Compound; Symmetry; Theory; Result
alpha-Sr3(PO4)2; -; DFT (r2SCAN); "in-plane (ab) hole effective mass 4.9 m_e; hole eff. mass (c direction) 1.7 m_e"
C16H15NOS; P1; r2SCAN+rVV10; "m* of holes at 15° from the a-axis 5.4 m_e; hole effective mass mh* at 8° to the [01−1] axis 14 m_e; hole effective mass mh* at 21° to the [111] axis 44 m_e"
K3CoO3; P63/m; r2SCAN+U; in-plane (ab) hole effective mass 14 m_e
SrGe6N8; Imm2; DFT (r2SCAN); "effective mass of holes in the a direction 0.72 m_e; hole eff. mass (c direction) 4.7 m_e; b-axis hole mass mh,b 8.3 m_e"
Li4MnHfO6; C2; r2SCAN+U; "hole effective mass mh* at 9° to the [101] axis 2.3 m_e; b-axis hole mass mh,b 4.4 m_e; hole effective mass mh* at 9° to the [10−1] axis 8.8 m_e"
Cs2AgNpI6; P-3m1; r2SCAN+rVV10; in-plane (ab) hole effective mass 19 m_e
C13H18N8; P-1; r2SCAN+rVV10; "hole effective mass mh* at 4° to the [111] axis 4.7 m_e; m* of holes at 19° from the a-axis 8.3 m_e; hole effective mass mh* at 3° to the [01−1] axis 38 m_e"
Cs2Hg3I8·H2O; Cm; r2SCAN+rVV10; "m* of holes at 9° from the a-axis 1.3 m_e; b-axis hole mass mh,b 1.8 m_e; hole eff. mass (9° from ab-plane normal) 3.4 m_e"